SnCd3Se2Te2 (Fmm2) was studied in DFT (r2SCAN), where its enthalpy of formation equals -0.46 eV per atom. Measurements on MoB2 (phase not stated) find a formation enthalpy of -23 kcal/mol (298 K). Within vdW-DF3-opt2, MoB2 (I41/amd) is found to have an enthalpy of formation of -0.30 eV per atom. AgLu2Mg (Fm-3m) was studied in DFT-PBEsol, where its enthalpy of formation equals -0.13 eV per atom. In the lab, ZnSe (F-43m) shows a formation enthalpy of -164.54 kJ/mol (298 K). Within PET-OMAD-S (machine-learned potential), zinc-blende ZnSe is found to have an enthalpy of formation of -0.67 eV per atom. Within r2SCAN+SOC, Cu4AuHf (F-43m) is found to have an enthalpy of formation of -0.29 eV per atom. Within GAM, Li2KRbSe2 (P4mm) is found to have an enthalpy of formation of -0.96 eV per atom. ZnSr2Ba2 (P4/mmm) was studied in rMS-RPBEl, where its enthalpy of formation equals -0.02 eV per atom. Within DFT (LDA), YScN2 (P-3m1) (remark: doubtful: it includes the strain energy of another functional's geometry) is found to have an enthalpy of formation of -2.16 eV per atom. Within DFT (r2SCAN), CuMn3Ni4 (Fmm2) is found to have an enthalpy of formation of -0.07 eV per atom. Within MS-PBEl, TlYGeI6 (P312) is found to have an enthalpy of formation of -0.94 eV per atom. Within DFT-PBEsol, AuRb2Br (Fm-3m) is found to have an enthalpy of formation of -0.95 eV per atom. Rh5W3 (Amm2) was studied in N12, where its enthalpy of formation equals -0.20 eV per atom. SrMg3La2 (P4/mmm) was studied in DFT-PBEsol, where its enthalpy of formation equals -0.08 eV per atom. Within DFT-PBEsol, Al5RhRu4 (P4/mmm) is found to have an enthalpy of formation of -0.74 eV per atom. Within DFT-PBEsol, MgYAl (P63/mmc) is found to have an enthalpy of formation of -0.29 eV per atom. Within SevenNet-0 (machine-learned potential), TaTiC (P21/m) is found to have an enthalpy of formation of -0.70 eV per atom. Experiment gives GaAgS2 (I-42d) a formation enthalpy of -302.8 kJ/mol (298 K, EMF). Within rSCAN, chalcopyrite GaAgS2 is found to have an enthalpy of formation of -0.65 eV per atom. SnHg2SiSb4 (I-4) was studied in hybrid DFT (HSE06), where its enthalpy of formation equals 0.03 eV per atom. MgSc3O (Pmmm) was studied in DFT-PBEsol, where its enthalpy of formation equals -1.26 eV per atom. WRhCu4 (F-43m) was studied in DFT (r2SCAN), where its enthalpy of formation equals 0.14 eV per atom. Al3GaInSb5 (Imm2) was studied in PET-MAD-S 1.6 (machine-learned potential), where its enthalpy of formation equals -0.24 eV per atom. Within MACE-MPA-0 (machine-learned potential), TiLaNaO4 (P4/nmm) is found to have an enthalpy of formation of -3.14 eV per atom. Zn2AgB (R3m) was studied in hybrid DFT (HSE06) (remark: doubtful: it includes the strain energy of another functional's geometry), where its enthalpy of formation equals 0.56 eV per atom. WPbCa2O6 (C2/m) was studied in hybrid DFT (HSE06), where its enthalpy of formation equals -2.31 eV per atom.